Computed values

Within ωB97M-V//ωB97X-D3(BJ), gaseous SiFBr3 (name: tribromofluorosilane) (remark: not checked against measurements) is found to have an adiabatic electron affinity Eea of 1.06 eV and a vertical detachment energy of the anion of 2.85 eV.
gaseous HfF (name: hafnium monofluoride) was studied in r2SCAN-D4//ωB97X-D3(BJ) (remark: not checked against measurements; more diffuse functions might bind the anion more; the ion is at best metastable), where its adiabatic electron affinity Eea equals 0.29 eV.
Within r2SCAN-D4//ωB97X-D3(BJ), gaseous Al(allyl)Me2 (name: (allyl)dimethylaluminium) (remark: not checked against measurements; the ion is at best metastable) is found to have an adiabatic electron affinity Eea of 0.09 eV and a vertical detachment energy of the anion of 0.92 eV.
Within CCSD(T)//ωB97X-D3(BJ), gaseous Si(CF3)F (name: fluoro(trifluoromethyl)silicon) is found to have an adiabatic electron affinity Eea of 1.38 eV.
Within r2SCAN-D4//ωB97X-D3(BJ), gaseous AlMe2(OtBu) (name: (tert-butoxo)dimethylaluminium) (remark: not checked against measurements; the ion is at best metastable) is found to have an adiabatic electron affinity Eea of 0.07 eV and a vertical detachment energy of the anion of 0.84 eV.
Within ωB97M-V//ωB97X-D3(BJ), gaseous AlCl(OCH2CF3) (name: chloro(2,2,2-trifluoroethoxo)aluminium) (remark: not checked against measurements) is found to have an adiabatic electron affinity Eea of 2.45 eV.
gaseous HfCp2(OMe)2 (name: bis(cyclopentadienyl)dimethoxohafnium) was studied in r2SCAN-D4//ωB97X-D3(BJ) (remark: not checked against measurements; more diffuse functions might bind the anion more; the ion is at best metastable), where its adiabatic electron affinity Eea equals -0.27 eV and its vertical detachment energy of the anion equals 0.26 eV.
gaseous SiF3(NEt2) (name: (diethylamino)trifluorosilane) was studied in ωB97M-V//ωB97X-D3(BJ) (remark: not checked against measurements; the ion is at best metastable; a dipole-bound anion wouldn't show in this basis), where its adiabatic electron affinity Eea equals -0.82 eV.
gaseous CF3CFICF2 was studied in ωB97M-V//ωB97X-D3(BJ) (remark: not checked against measurements), where its EA (adiabatic, anion made up of loosely associated fragments) equals 3.60 eV.
Within PBE0-D3(BJ)//ωB97X-D3(BJ), gaseous RhF (name: rhodium monofluoride) (remark: not checked against measurements; a ground state's spin is unsure) is found to have an adiabatic electron affinity Eea of 1.28 eV.
gaseous Zr(NMe2)4 (name: tetrakis(dimethylamido)zirconium (TDMAZ)) was studied in B2GP-PLYP-D3(BJ)//ωB97X-D3(BJ) (remark: not checked against measurements; the ion is at best metastable), where its adiabatic electron affinity Eea equals -0.56 eV and its vertical detachment energy of the anion equals 0.06 eV.
Within CCSD(T)//ωB97X-D3(BJ), gaseous SiCl3I (name: trichloroiodosilane) (remark: not checked against measurements) is found to have an adiabatic electron affinity Eea of 1.11 eV and a vertical detachment energy of the anion of 2.65 eV.
Within B2GP-PLYP-D3(BJ)//ωB97X-D3(BJ), gaseous LaOF (name: fluorooxolanthanum) (remark: not checked against measurements; the ion may have a lower form) is found to have an adiabatic electron affinity Eea of 0.80 eV and a vertical detachment energy of the anion of 0.91 eV.
gaseous NtBu (name: tert-butylnitrene) was studied in CCSD(T)//ωB97X-D3(BJ), where its adiabatic electron affinity Eea equals 0.32 eV.
Within ωB97M-V//ωB97X-D3(BJ), gaseous YCl2(NH3) (name: amminedichloroyttrium) (remark: not checked against measurements) is found to have an adiabatic electron affinity Eea of 0.94 eV.
Within B2GP-PLYP-D3(BJ)//ωB97X-D3(BJ), gaseous SiF3(OPh) (name: trifluoro(phenoxy)silane) (remark: not checked against measurements; the ion is at best metastable) is found to have an adiabatic electron affinity Eea of -0.38 eV and a vertical detachment energy of the anion of 2.29 eV.
Within ωB97M-V//ωB97X-D3(BJ), gaseous Te(NCO) (name: (isocyanato)tellurium) (remark: not checked against measurements) is found to have an adiabatic electron affinity Eea of 2.44 eV.
gaseous Nb(O)H (name: hydridooxoniobium) was studied in ωB97M-V//ωB97X-D3(BJ) (remark: not checked against measurements; a ground state's spin is unsure), where its adiabatic electron affinity Eea equals 1.08 eV and its vertical detachment energy of the anion equals 1.20 eV.
Within B2GP-PLYP-D3(BJ)//ωB97X-D3(BJ), gaseous SiMe2Cl2 (name: dichlorodimethylsilane) (remark: the ion is at best metastable) is found to have an adiabatic electron affinity Eea of -0.18 eV.
gaseous triaz (name: the neutral radical of the 1,3-diisopropyltriazenido ligand) was studied in PBE0-D3(BJ)//ωB97X-D3(BJ) (remark: this method's mean absolute error is over its lab check's limit), where its adiabatic electron affinity Eea equals 1.69 eV.
Within ωB97M-V//ωB97X-D3(BJ), gaseous Ta(NEt2)2 (name: bis(diethylamido)tantalum) (remark: not checked against measurements; a ground state's spin is unsure) is found to have an adiabatic electron affinity Eea of 0.09 eV and a vertical detachment energy of the anion of 0.23 eV.
gaseous Al(iPr)3 (name: triisopropylaluminium) was studied in r2SCAN-D4//ωB97X-D3(BJ) (remark: not checked against measurements), where its adiabatic electron affinity Eea equals 0.41 eV and its vertical detachment energy of the anion equals 1.04 eV.
Within CCSD(T)//ωB97X-D3(BJ), gaseous SeEt2 (name: diethylselenium) (remark: not checked against measurements; the ion is at best metastable) is found to have an EA (adiabatic, anion made up of loosely associated fragments) of -0.61 eV and an anion vertical detachment energy (anion consists of loosely bound fragments) of 1.98 eV.
Within r2SCAN-D4//ωB97X-D3(BJ), gaseous Rh(O)H (name: hydridooxorhodium) (remark: not checked against measurements; a ground state's spin is unsure) is found to have an adiabatic electron affinity Eea of 1.75 eV and a vertical detachment energy of the anion of 1.82 eV.